First-principles data

With MACE-MPA-0 (machine-learned potential), we obtain for the (100) surface of CoPdP (P4/nmm) (8.9 Å film) a surface energy γ of 1.5 J m-2. With WC, we obtain for a (111)-oriented surface of Ca6Mg2N (Fm-3m, cubic) (film thickness 17.7 Å) (remark: doubtful: it includes the strain energy of another functional's geometry) a surface energy γ of 0.6 J m-2. Calculations on a (10-10)-oriented surface of Ga6P5As (P31m, trigonal) (film thickness 11.6 Å) with GGA-PBEsol yield a surface energy γ of 0.8 J m-2. Calculations on a (11-20)-oriented surface of TiVInC (P6_3mc, hexagonal) (film thickness 4.6 Å) with HSE06 (remark: doubtful: it includes the strain energy of another functional's geometry) yield a surface energy γ of 2.1 J m-2. With r²SCAN+rVV10, we obtain for the (110) surface of MnRh2Al (Fm-3m) (4.2 Å film) a surface energy γ of 2.4 J m-2. With MACE-MPA-0 (machine-learned potential), we obtain for a (11-20)-oriented surface of Hf2NiCu3Ga2 (P3m1, trigonal) (film thickness 10.3 Å) a surface energy γ of 1.6 J m-2. Calculations on the (10-11) surface of D019 Fe3Ge (P63/mmc) (6.0 Å film) with WC (remark: doubtful: it includes the strain energy of another functional's geometry) yield a surface energy γ of 2.7 J m-2. With WC, we obtain for the (11-20) surface of Y2ZnGa3 (P3m1) (8.7 Å film) (remark: doubtful: it includes the strain energy of another functional's geometry) a surface energy γ of 1.4 J m-2. With vdW-DF3-opt1, we obtain for a (10-11)-oriented surface of Ta7Ir6 (R-3m, rhombohedral) (film thickness 13.4 Å) (remark: doubtful: it includes the strain energy of another functional's geometry) a surface energy γ of 3.1 J m-2. Calculations on the (11-20) surface of BaSn2Te3 (P-3m1) (9.2 Å film) with HSE06 (remark: doubtful: it includes the strain energy of another functional's geometry) yield a surface energy γ of 0.2 J m-2. Calculations on a (110)-oriented surface of Hf3RuPd2 (P4/mmm, tetragonal) (film thickness 4.5 Å) with r²SCAN+SOC (remark: doubtful: it includes the strain energy of another functional's geometry) yield a surface energy γ of 1.7 J m-2. Calculations on a (010)-oriented surface of Y2Rh2Zn (C2/c, monoclinic) (film thickness 10.6 Å) with PET-OMAD-S (machine-learned potential) yield a surface energy γ of 1.4 J m-2. With HSE06, we obtain for a (10-10)-oriented surface of ScPd6Sn2 (P-62m, hexagonal) (film thickness 19.4 Å) (remark: doubtful: it includes the strain energy of another functional's geometry) a surface energy γ of 1.2 J m-2. Calculations on the (001) surface of Rh8Ni (I4/mmm) (3.8 Å film) with r²SCAN+SOC (remark: doubtful: it includes the strain energy of another functional's geometry) yield a surface energy γ of 2.6 J m-2. With r²SCAN, we obtain for a (0001)-oriented surface of hexagonal LaH3O3 (P6_3/m, hexagonal) (film thickness 7.6 Å) a surface energy γ of 0.7 J m-2. With PET-OMAD-S (machine-learned potential), we obtain for a (100)-oriented surface of Zr4Zn2S (C2/m, monoclinic) (film thickness 8.9 Å) a surface energy γ of 1.7 J m-2. Calculations on a (001)-oriented surface of Pt8Ge (I4/mmm, tetragonal) (film thickness 5.9 Å) with SCAN+rVV10 (remark: doubtful: it includes the strain energy of another functional's geometry) yield a surface energy γ of 2.2 J m-2. Calculations on a (11-20)-oriented surface of Zr2AlN (R-3m, rhombohedral) (film thickness 4.8 Å) with GGA-PBEsol yield a surface energy γ of 2.0 J m-2. Calculations on a (110)-oriented surface of CaCuO2 (Cmmm, orthorhombic) (film thickness 8.1 Å) with PET-MAD-S 1.6 (machine-learned potential) yield a surface energy γ of 1.4 J m-2. With r²SCAN+rVV10, we obtain for a (001)-oriented surface of Sn3Se4 (C2/m, monoclinic) (film thickness 12.4 Å) a surface energy γ of 0.5 J m-2. With PET-OMat-S (machine-learned potential), we obtain for a (11-20)-oriented surface of HfTe (P-6m2, hexagonal) (film thickness 9.2 Å) a surface energy γ of 0.9 J m-2. Calculations on the (001) surface of Zr3NbN3 (Cmcm) (4.6 Å film) with HSE06 (remark: doubtful: it includes the strain energy of another functional's geometry) yield a surface energy γ of 1.7 J m-2. With r²SCAN, we obtain for the (001) surface of V11Co (Immm) (6.1 Å film) a surface energy γ of 3.0 J m-2. Calculations on the (010) surface of CaPtGa2 (Cmcm) (15.1 Å film) with GGA-PBEsol yield a surface energy γ of 0.9 J m-2. Calculations on a (110)-oriented surface of Ti3TaRu4 (P4/mmm, tetragonal) (film thickness 8.7 Å) with r²SCAN yield a surface energy γ of 2.6 J m-2. With r²SCAN, we obtain for the (010) surface of CaCuBi (Pnma) (4.6 Å film) (remark: doubtful) a surface energy γ of 0.8 J m-2. Calculations on a (001)-oriented surface of Pt2Cu5 (C2/c, monoclinic) (film thickness 6.8 Å) with r²SCAN yield a surface energy γ of 2.1 J m-2. Calculations on a (110)-oriented surface of HfZrMoIr (F-43m, cubic) (film thickness 6.9 Å) with HSE06 (remark: doubtful: it includes the strain energy of another functional's geometry) yield a surface energy γ of 2.6 J m-2. With r²SCAN+D3(BJ), we obtain for the (001) surface of BaIrO5 (P-1) (13.2 Å film) a surface energy γ of 0.6 J m-2. With GGA-PBEsol, we obtain for the (010) surface of Ti2TaRu3 (Cmmm) (13.0 Å film) a surface energy γ of 2.6 J m-2. Calculations on a (110)-oriented surface of Y3ZnGa2 (P4/mmm, tetragonal) (film thickness 7.4 Å) with HSE12s (remark: doubtful: it includes the strain energy of another functional's geometry) yield a surface energy γ of 1.1 J m-2. Calculations on the (100) surface of RbZnInAs2 (C2/m) (20.2 Å film) with r²SCAN+D4+SOC (remark: doubtful: it includes the strain energy of another functional's geometry) yield a surface energy γ of 0.5 J m-2.